First-principles data

When the (001) facet of TiNb₂Ru₆Al₃ (space group Immm) (film thickness 12.9 Å) is calculated with DFT-HSE06 (remark: doubtful: it includes the strain energy of another functional's geometry), the surface energy γ is 2.85 J m-2.

When vanadium trichloride (space group C2/m) is calculated with DFT (LDA), the density of states within about 0.2 eV of the Fermi energy is 0.980 states/eV per atom, the spin polarization near E_F is 100 % and the largest atomic spin magnetic moment is 1.794 Bohr magnetons.

We ran DFT-PBEsol on Fe4Ir (space group I4/m) and found that its density of states within about 0.2 eV of the Fermi energy is 0.955 states/eV per atom, its spin polarization near E_F is 3.21 %, its Hill-averaged shear modulus G_H is 104.1 GPa, its isotropic Young's modulus in the Voigt–Reuss–Hill (VRH) scheme is 268.2 GPa, its C11 is 346.7 GPa and its C12 is 128.2 GPa.

When a Sn substitutional on Zr (Sn_Zr) (next to 2 C and 4 N) in Hf₃Zr₃CN₃ (space group P1) (1 out of 9) is calculated with DFT-PBEsol, the density of states within about 0.4 eV of the Fermi energy is 0.485 states/eV per atom.

We ran DFT-HSE06 on La₃YNi₄O₁₀ (space group Pm) and found that its average nearest-neighbor distance around La (CN = 8) is 2.517 Å and its average nearest-neighbor distance around Y (CN = 8) is 2.453 Å.

We ran DFT-PBEsol on the (100) facet of BaAu (space group Pnma) (film thickness 4.1 Å) (remark: doubtful) and found that its density of states within about 0.2 eV of the Fermi energy is 1.452 states/eV per atom.

We ran rVV10 on Ti₂Ni (space group Fd3̄m) (remark: doubtful: it includes the strain energy of another functional's geometry) and found that its formation energy per atom is -0.27 eV per atom. Experiment gives Ti2Ni (Fd-3m) a formation enthalpy of -83.68 kJ/mol (298 K).

We ran r2SCAN+rVV10 on the (0001) facet of CoNi₂Al₂ (space group R3̄m) (film thickness 9.7 Å) (remark: doubtful: it includes the strain energy of another functional's geometry) and found that its surface energy γ is 2.15 J m-2.

When a Pt substitutional on Fe (Pt_Fe) (next to 3 Fe and 5 Si) in Fe₁₁Si₅ (space group Pm3̄m) (1 out of 22) is calculated with PBEsol+DMFT, the largest local d moment surviving at long times in the paramagnet is 2.450 Bohr magnetons and the largest instantaneous d-electron local moment is 2.680 Bohr magnetons.

When ordered SiSe₀.₂₅S₀.₇₅ (space group C2) is calculated with r2SCAN+rVV10, the formation energy referenced to the C2/m phases of SiS and SiSe is 0.879 meV atom⁻¹.

When ScZrTe (space group P4/nmm) is calculated with DFT (LDA), the density of states within about 0.2 eV of the Fermi energy is 0.713 states/eV per atom.

When C substituting for Se (6-fold site) in Ti3Se4 (space group P63/m) (1 in 16) is calculated with PET-OMat-S (machine-learned potential), the substitution energy is 1.94 eV.

When the (110) surface of Co3Al2Si (space group P4/mmm) (5.9 Å film) is calculated with DFT-PBEsol, the surface energy γ is 2.06 J m-2.

When a S substitutional on Se (S_Se) (site 1 of 2) in Y₄AsSe₃ (space group Cmmm) (1 out of 12) is calculated with DFT-PBEsol, the density of states within about 0.4 eV of the Fermi energy is 0.407 states/eV per atom.

When double perovskite MgLa₂RhO₆ is calculated with PBEsol+DMFT, the largest local d moment surviving at long times in the paramagnet is 0.776 Bohr magnetons and the largest instantaneous d-electron local moment is 1.395 Bohr magnetons.

When Hf2NbC3 (space group P-3m1) is calculated with DFT-PBEsol, the formation energy per atom is -0.90 eV per atom.

When the (112̄0) facet of SrPtSb (space group P6̄m2) (film thickness 9.0 Å) is calculated with rev-vdW-DF2, the density of states within about 0.2 eV of the Fermi energy is 0.732 states/eV per atom.

We ran DFT-HSE06 on an I substitutional on Te (I_Te) in KBiSTe (space group R3m) (1 out of 7) and found that its theoretical largest E_g near the Fermi energy is 1.850 eV and its theoretical E_LUMO − E_HOMO is 0.000 eV.

We ran DFT-r2SCAN on the (110) facet of WMo₂Cr (space group P4/mmm) (film thickness 8.7 Å) and found that its work function is 4.69 eV.

We ran rVV10 on ordered InSbTe₀.₅S₂.₅ (space group Cm) (remark: doubtful) and found that its m_h* (harmonic average over directions) is 0.584 mₑ.

When the (100) facet of Pd₆SnTe₂ (space group I4mm) (film thickness 8.0 Å) is calculated with DFT-r2SCAN, the theoretical E_g is 0.00 eV.

When the (110) facet of Ti₄CO (space group I4₁md) (film thickness 9.9 Å) is calculated with SOGGA, the density of states within about 0.2 eV of the Fermi energy is 1.091 states/eV per atom.

We ran DFT (LDA) on Ba₄Zn₄P₂BiSbO₂ (space group P1) (remark: doubtful: it includes the strain energy of another functional's geometry) and found that its formation energy referenced to the Cm phases of Ba₂Zn₂PSbO and Ba₂Zn₂PBiO is 0.561 meV atom⁻¹.

When the (010) facet of FeIr₅ (space group Cm) (film thickness 4.1 Å) is calculated with DFT (LDA), the net spin moment is 0.49 μB/atom.

We ran DFT-HSE06 on a Co substitutional on In (Co_In) in spinel cadmium indium oxide (25% Co-doped) and found that its cell length a is 8.980 Å, its mean dopant–neighbour distance over the 6 closest atoms is 1.977 Å and its volume change per atom is -6.745 %.

When a neutral Tl interstitial in NaTl2MnCl6 (space group I4/m) (30-atom cell) is calculated with r2SCAN+rVV10, the theoretical largest E_g near the Fermi energy is 1.344 eV and the theoretical E_LUMO − E_HOMO is 0.000 eV.

We ran DFT-PBEsol on Pt₅Cu (space group Pm) and found that its density of states within about 0.4 eV of the Fermi energy is 1.364 states/eV per atom.

When Ta₅Pd (space group P4/mmm) is calculated with EAM (force field) (remark: without LO-TO splitting), the top zone-centre optical mode is 153 1/cm.

We ran DFT-r2SCAN on neutral B in an interstitial position (Bᵢ) in Mg₂Au₉Zn (space group P4/mmm) (24-atom host supercell) and found that its density of states within about 0.4 eV of the Fermi energy is 0.271 states/eV per atom.

We ran DFT-PBEsol on a (100)-oriented slab of YNiSiN (thickness t ≈ 7 Å (ordered-cell indices), Co substitution at the outermost Ni sites) and found that its avg. NN distance r_NN is 2.008 Å, its thickness excluding van der Waals radii is 5.800 Å and its first-neighbor distance from a substitutional site to the film's host atoms is 2.218 Å.

We ran DFT-r2SCAN on a Cd substitutional on Hf (Cd_Hf) in tetragonal perovskite strontium hafnium oxide (1 out of 6) (remark: doubtful: two programs disagree under PBEsol) and found that its total spin magnetic moment of the cell is 2.001 Bohr magnetons and its largest atomic spin magnetic moment is 0.309 Bohr magnetons.

We ran MACE-MPA-0 (machine-learned potential) on a neutral Ta-on-Nb antisite defect (Ta_Nb) in Ta₂NbRh₂Co₇ (space group P4mm) (48-atom supercell, referenced to the pure elements) and found that its formation enthalpy is -0.33 eV.